Task: estimate the ωB97M-V//r²SCAN+rVV10 result for the reaction [C2H3O2]* + Ru(dmbd)(CO)3 → [C2H3O2]Ru(dmbd)(CO)2* + CO (Ru(dmbd)(CO)3 = tricarbonyl(2,3-dimethylbutadiene)ruthenium) at a full inhibitor layer of acetic acid (bound by AcOH + OH* → C2H3O2* + H2O; 3.4 per nm²) on OH-terminated amorphous SiO₂ (4.1 OH nm⁻²) (1.45 nm² cell) (remark: not checked against measurements; an unconfirmed saddle; one patch of a glass that a learned potential made; the slab has a lower form).
Answer: transition-state energy relative to the separated reactants 0.85 eV and barrier height measured from the adsorbed state 1.69 eV

Task: estimate the ωB97M-V//r²SCAN+rVV10 result for the reaction [C6H6N]* + Mo(CO)6 → [C6H6N]Mo(CO)5* + CO at a full inhibitor layer of aniline (bound by aniline + OH* → C6H6N* + H2O; 4.5 per nm²) on OH-terminated amorphous Al₂O₃ (7.2 OH nm⁻²) (1.11 nm² cell) (remark: not checked against measurements; from a constrained structure, not a true saddle; one patch of a glass that a learned potential made; the slab has a lower form).
Answer: transition-state energy relative to the separated reactants 5.78 eV and barrier height measured from the adsorbed state 6.18 eV

Task: estimate the r²SCAN+rVV10 result for the reaction MoO2Cl2 → MoO2Cl* + Cl* at a full inhibitor layer of butanal (bound by butanal → C4H7O* + ½ H2; 4.0 per nm²), less one molecule per cell, on clean W(110) (1.48 nm² cell) (remark: not checked against measurements; an unconfirmed saddle).
Answer: transition-state energy relative to the separated reactants -4.22 eV and barrier height measured from the adsorbed state 0.03 eV

Q: What does optB88-vdW//r²SCAN+rVV10 give for the reaction N-H* + Ru(tmm)(CO)3 → N-Ru(CO)3(tmm·H)* (Ru(tmm)(CO)3 = tricarbonyl(trimethylenemethane)ruthenium) at a full inhibitor layer of hexafluoroacetylacetone (enol) (bound by Hhfac + NH2* → C5HO2F6* + NH3; 1.7 per nm²), less one molecule per cell, on amorphous Si₃N₄ film surface with NH₂ and NH site densities of 4.3 and 4.3 nm⁻², respectively (1.16 nm² cell) (remark: not checked against measurements; its edge-sharing tetrahedra may be unusually reactive; one patch of a glass that a learned potential made; the slab has a lower form)?
A: The transition-state energy relative to the separated reactants is 0.10 eV, the barrier height measured from the adsorbed state is 1.05 eV, the increase in TS energy caused by the inhibitor, relative to the uninhibited surface, each at its best site is -0.03 eV and the energy change of reaction from isolated reactants to adsorbed products is -0.60 eV.